* Ba5Pd2In (space group I4/mcm): DFT (r2SCAN) shear modulus 9.4 GPa, Young's modulus 24.9 GPa, Poisson ratio 0.32, density 5.47 g/cm³, hydrostatic bulk modulus 23.2 GPa, universal anisotropy index 0.89
* PdSiSe (space group Pca2_1): DFT (r2SCAN) shear modulus 61.0 GPa, Young's modulus 156 GPa, Poisson ratio 0.27, density 6.61 g/cm³, hydrostatic bulk modulus 115 GPa, universal anisotropy index 0.37
* zinc bromide (ZnBr2) (space group I4_1/acd): r2SCAN+rVV10 shear modulus 8.6 GPa, Young's modulus 21.3 GPa, Poisson ratio 0.24, density 4.36 g/cm³, hydrostatic bulk modulus 13.2 GPa, universal anisotropy index 1.6; vs measured: density = 4.2 g/cm³ (298 K)
* alpha-Fe2O3 (space group R-3c): r2SCAN+U shear modulus 92.8 GPa, Young's modulus 243 GPa, Poisson ratio 0.31, density 5.23 g/cm³, hydrostatic bulk modulus 214 GPa, universal anisotropy index 0.12; vs measured: shear modulus = 88.2 GPa (α-alumina structure, single crystal, 300 K, dislocation shear modulus from single-crystal stiffnesses, not isotropic average), Young's modulus = 275 GPa (hematite), Poisson's ratio = 0.308 (hematite, polycrystal, 298 K, ultrasonic interferometry), density = 5.3 g/cm³ (native mineral), bulk modulus = 206.6 GPa (hematite, 298 K, adiabatic)